DFT results

We ran r2SCAN with half a core hole on the O atom (of those within 4 Å) whose 1s level changes most at an O vacancy (charge +2) in amorphous InGaZnO4 of low density (5.24 g/cm³) (remark: such values missed their lab check; a learned potential made the glass; most sites include a lasting rearrangement of the glass) and found that its centroid energy Ec of the O K-edge X-ray absorption spectrum (integration window 528–548 eV, 1 eV broadening, measured ZnO peak as energy calibrant, largest value for 16 sites) is 539.19 eV, its O K-edge centroid scatter (1σ, 16 sites) is 0.26 eV, its mean shift of the O K-edge absorption onset relative to the same atom in the defect-free structure (16 sites) is -0.21 eV, its lowest value over 16 sites of the oxygen K-edge X-ray absorption onset shift, referenced to the same atom without the defect is -1.22 eV, its shift of the O K-edge absorption threshold with respect to the same atom in the absence of the defect, maximum across 16 sites is 0.32 eV and its site-to-site variation in the shift of the oxygen K-edge onset (1σ, 16 sites) is 0.42 eV. We ran r2SCAN+rVV10 on cobalt cluster (n = 5) on a bare theta-phase TaN(0001) substrate with an tantalum-terminated surface (lowest form found, unreacted with the surface) (remark: this method missed its lab check; the program warned about an electronic state; the slab's magnetism may be an artefact) and found that its binding energy per atom relative to isolated adatoms (positive = bound) is 0.07 eV, its adatom detachment energy (one atom, final state an isolated adatom) is 0.34 eV, its average binding energy per atom of the supported cluster, free-atom reference (positive = bound) is 4.86 eV and its E_3 + E_2 − EN (adsorbed clusters, N the total number of atoms) is 0.56 eV. When the dissociation of Al(N(CH3)2)2Cl* into Al(N(CH3)2)Cl* and N(CH3)2* on Al-terminated γ-TiAl(110) is calculated with RPBE//rev-vdW-DF2, the reaction barrier measured from the adsorbed reactant is 0.82 eV and the Ea,app (from the gas-phase reactant) is -0.59 eV. We ran DFT-HSE06 on In on Zr's site in ZrSiO4 in I41/amd and found that its r_min(In–O), charge state q = +1 is 2.07 angstrom, its In off-site displacement, q = +1 is 0.26 angstrom, its r_min(In–O), charge state q = -1 is 2.17 angstrom and its In off-site displacement, q = -1 is 0.00 angstrom. When silicon substituting for aluminum in cubic AlSb (charge +1, no free-carrier scattering) is calculated with PBEsol (partly with r2SCAN force constants) + T-matrix and Boltzmann transport (remark: the same calculation in r2SCAN missed its lab check on dopants that give free carriers; the defect's scattering is probably a little low), the critical defect density nc for a 10% loss of lattice thermal conductivity (LTC) at 300 K is 5.8e+19 cm^-3. When the germanium recoil atom in Ge in Fd-3m (bonded to 4 Ge, 144-atom cell at 0 K, kicked about 3° off [-1-1-1], 69° from pointing at a bonded neighbour, on a line that passes 2.1 Å from the Ge atom 4.2 Å ahead, one trajectory after a recoil of 9.95 eV) is calculated with RPBE on r2SCAN geometries (remark: not checked against measurements), the trajectory's peak potential energy above that of the defect-free crystal is 7.01 eV. We ran DFT-HSE06 on a boron–boron defect pair (B(C)–B(C)) in 3C-SiC (in its lowest form at each charge) (remark: not checked against measurements) and found that its P_min (q = +1, EF at VBM), lowest principal value of the elastic dipole tensor Pij (P > 0 for expansion) is -3.7 eV, its intermediate principal value of the elastic dipole tensor (positive = expansive) for charge state +1, Fermi level at the VBM is 16.1 eV and its highest elastic dipole principal value for the defect with charge +1, Fermi level at the top of the valence band (expansion positive) is 23.9 eV. When the gas-phase reaction Cr(dmap)3 → Cr(dmap)2 + dmap (dmap: 1-dimethylamino-2-propoxo) is calculated with ωB97M(2)//PBE0-D3(BJ) (remark: not checked against measurements), the reaction enthalpy for bond cleavage at 298 K is 306.6 kJ/mol. When the reaction Mo((CH3)3CN)2(N(CH3)2)2* → Mo((CH3)3CN)(N(CH3)2)2* + (CH3)3CN* on Mo(110) precovered with 9.1 NH per nm² (1.75 nm² cell) is calculated with RPBE//rev-vdW-DF2 (remark: the layer rearranges into a higher form than its reference, and a lower one may exist), the Ea,app (from the gas-phase reactant) is 5.44 eV. We ran ωB97M-V/SMD//B3LYP-D4 on aqueous Si-H hydrolysis of the SiGe model cluster SiH2(GeH3)-H by H2O (3 further explicit waters, in pure water, direct path with no adduct) (remark: this method missed its lab check; the change with temperature is unreliable) and found that its maximum Gibbs energy rise from the reactants or any minimum to a later transition state at 80 °C is 139.7 kJ/mol, its log10 of the reaction rate per bond in 1/s from the Eyring equation for pure water at 80 °C is -7.8, its maximum Gibbs energy rise from the reactants or any minimum to a later transition state at 160 °C is 153.2 kJ/mol and its log10 of the reaction rate per bond in 1/s from the Eyring equation for pure water at 160 °C is -5.5. When rhodium substituting for tungsten in 2H-WSe2 in P63/mmc is calculated with r2SCAN+rVV10, the QTAIM charge of the Rh atom with the defect in the +1 charge state is 0.18 e, the QTAIM charge of the Rh atom with the defect in the -1 charge state is 0.10 e and the QTAIM charge of the Rh atom with the defect in the -2 charge state is 0.10 e. We ran ωB97M-V/SMD//B3LYP-D4 on the reaction of CH3C(O)OOH with Si(OH)(GeH3)2(SiH3) in water to give CH3COOH and Si(OH)(GeH3)2(OSiH3) (undissociated molecules at 1 mol/L in pure water, no explicit solvent) (remark: checked against only a few measurements) and found that its free-energy change ΔG from reactants to products at 25 °C is -522.5 kJ/mol and its reaction electronic energy is -529.5 kJ/mol. When titanium substituting for tin in rutile SnO2 (with the pure elements as reservoirs) is calculated with r2SCAN with HSE06 band edges (remark: not checked against measurements), the E_form (EF at midgap) is -4.01 eV and the energetically most favorable charge state, Fermi level halfway between VBM and CBM is 0.00 e. When a free-standing (100) film of 6 cation layers cut from antipolar orthorhombic (Pbca) ZrO2 (indexed on a 10.1 × 5.3 × 5.1 Å cell, with 2 NH3 taken up on each face per 27 Å² cell) is calculated with r2SCAN on r2SCAN+rVV10 geometries (remark: not checked against measurements; sensitive to the arrangement of H), the magnitude of the vacuum-level step across the film is 0.00 eV. When the ionizing collision of an electron with a free GaH2 molecule producing GaH + H⁺ + 2e is calculated with r2SCAN-D4//ωB97X-D3(BJ) (remark: not checked against measurements), the thermochemical threshold Eth(0 K) is 15.45 eV. When interstitial H in amorphous In-Ga-Sn-Zn oxide (In:Ga:Sn:Zn = 2:1:1:2) (charge +1, as a hydroxyl whose O is bonded to Zn at 2.07 Å, In at 2.27 Å, In at 2.27 Å, with the next O 2.02 Å from H) is calculated with DFT-r2SCAN (remark: a learned potential made the glass; this method's wavenumbers just missed their lab check), the harmonic wavenumber of the O–H stretching mode is 3430 cm^-1, the d_O-H is 0.983 angstrom and the q_Bader(H) is 0.61 e. When a silicon interstitial in Hf2Si in I4/mcm is calculated with RPBE + dilute-defect thermodynamics (remark: not checked against measurements), the effective defect formation energy in the stoichiometric compound at low temperature is 4.41 eV. We ran r2SCAN+rVV10 on layered hexagonal (held flat) Al0.67Sc0.33N with Ti on 4.17% of the cation sites and C on 4.17% of the anion sites (stress-free, one quasi-random Al30Sc16Ti2C2N46 cell) and found that its Al effective coordination number is 4.5, its average first-shell bond length of Al is 1.980 angstrom, its Sc effective coordination number is 4.9, its average first-shell bond length of Sc is 2.115 angstrom, its Ti effective coordination number is 4.7 and its average first-shell bond length of Ti is 2.016 angstrom. When F trapped at a vacancy of Al in TiAl3 in I4/mmm (the lowest of the inequivalent Al sites, F next to 2 Ti and 2 Al, including the vacancy's formation, F taken from F2 gas, removed Al referred to the pure element) is calculated with r2SCAN+rVV10 on rescaled r2SCAN geometries (remark: not checked against measurements), the dissolution energy neglecting zero-point vibrations is -0.72 eV and the E_sol incl. r2SCAN ZPE is -0.71 eV. When the gas-phase ion-pair formation e⁻ + SnH2(NCMe) → SnH(NCMe)⁺ + H⁻ + e⁻ (NCMe: acetonitrile) is calculated with B2GP-PLYP-D3(BJ)//ωB97X-D3(BJ) (remark: not checked against measurements), the thermochemical threshold Eth(0 K) is 7.91 eV. We ran RPBE-D3//r2SCAN+rVV10 on N2H4 adsorbed on Si(100)-(2×1), with one H on each dimer atom (coverage 0.85 per nm², intact) (remark: not checked against measurements) and found that its electronic adsorption energy ΔE_ads, exothermic negative is -0.26 eV. When the reaction SiBr2I2* → SiBr2I* + I* on Si-terminated tetragonal MoSi2(112) is calculated with harmonic transition-state theory on optB88-vdW//rev-vdW-DF2 (remark: the same calculation in rev-vdW-DF2 missed its lab check on barriers; an adsorbate has partly split), the log10(kf/s⁻¹) at 200 °C is 7.0, the log10(kf/s⁻¹) at 300 °C is 8.0 and the log10(kf/s⁻¹) at 400 °C is 8.6. When an F atom (bonded to Mo; F-Mo 1.83 Å; one of 3 alike) of intact adsorbed MoF6 on bare (0001) surface of α-Al2O3 (coverage 0.73 per nm²) is calculated with PBEsol ΔSCF on r2SCAN+rVV10 geometries (remark: its lab check passed, but had no case like this; partly dissociated, with a bond stretched by over 18%; at best metastable, as a reacted form is lower; a bond of the surface opens; less sure, as electrons probably drifted into a level that the hole pulls down), the F 1s XPS peak position on a binding-energy scale zeroed at the adsorbate-free surface's vacuum level and calibrated with one measured line is 690.46 eV. When H abstraction from adsorbed cyclo[C(CCH2)CHCHCHCH] giving adsorbed cyclo[C(CCH2)CCHCHCH] and adsorbed H on Ru/Si-terminated CsCl-type RuSi(110) is calculated with optB88-vdW//rev-vdW-DF2 (remark: not checked against measurements), the reaction energy E_rxn, non-interacting separate adsorbates is -0.15 eV.